HSE run on ordered AlSb0.125As0.875 in No. 216, Zn at an interstitial site (Zn_{i}), ordered phase of the alloy (remark: a further charge may be stable; a lower state may be missing; this method missed its lab check) finished: highest stable charge = 2 e, lowest stable charge = 0.00 e
r²SCAN with HSE06 band edges run on ordered In0.25Al0.75As in No. 215, substitutional Si impurity at the Al site (Si_{Al}), ordered phase of the alloy (remark: a further charge may be stable; this method missed its lab check) finished: highest stable charge = 1 e, lowest stable charge = -1 e